[B3LYP-D4/C-PCM] wet etching of the Si-O bond of SiF3-OAl(OH)3⁻ by HF2⁻ (cluster model of a silicate of Al), associative attack at 1 molar etchant, with 3 more water molecules included explicitly (remark: this method missed its lab check; continuum solvation is poor at so high a charge; another path, with a much lower barrier, may be taken instead; the metal has fewer neighbors than in many solids, so may react far more easily than its film; the metal may hold too few waters; forms with a further bridge, which can be much lower, were left out): increase in Gibbs energy at 25 °C across the pair of points setting the barrier in ωB97M-V = 29.1 kJ mol⁻¹